[r²SCAN] Al8SbAs7 (F-43m, #216), niobium incorporated on the aluminum sublattice, ordered alloy, 16e site, 4 As neighbours at a mean 2.48 Å: Bader charge of the Nb atom in charge state +2 = 1.49 e, Bader charge of the Nb atom in charge state +1 = 1.39 e, Bader charge of the Nb atom in charge state 0 = 1.25 e
[r²SCAN] LiNbO3-type LiTaO3, niobium incorporated on the lithium sublattice (remark: this charge state isn't settled): Bader charge of the Nb atom in charge state +2 = 2.31 e, Bader charge of the Nb atom in charge state +1 = 2.01 e, Bader charge of the Nb atom in charge state 0 = 1.72 e